First-principles data

According to PBEsol, monoclinic K2ScSbTe3S [Pm, No. 6] (uniaxial strain ∥ [001]: +2.4%) has an ε_s of 21.9.
According to LDA, rhombohedral InScO2 [R-3m, No. 166] has a density of states within about 0.2 eV of the Fermi energy of 0.257 states/eV per atom and an average Fermi velocity of 4.160 10⁵ m/s.
At the HSE06 level, hexagonal KLaPo2 [P6_3/mmc, No. 194] shows a theoretical E_g^dir of 2.469 eV and a harmonic mean of the directional hole effective masses of 0.433 m₀.
According to PBEsol, half-Heusler ZrCoAs (under biaxial strain of -2.4% in the (001) plane) has a theoretical E_g^dir of 1.899 eV.
At the MS-B86bl level, trigonal TiTaNbC3 [P-3m1, No. 164] shows a density of states within about 0.4 eV of the Fermi energy of 0.309 states/eV per atom.
According to HSE06, ScCuS2 [P3m1] (remark: without LO-TO splitting) has a highest phonon wavenumber at q = 0 (without LO–TO splitting) of 368 cm-1.
According to DD-RSH-CAM, orthorhombic ScGaAl2N4 [Pmm2, No. 25] has a theoretical E_g^dir of 4.544 eV.
According to HSE12s, CuPt-ordered GaAlAs2 (+1.5% (0001) biaxial strain, out-of-plane dimension fixed) has a theoretical energy gap of 1.52 eV.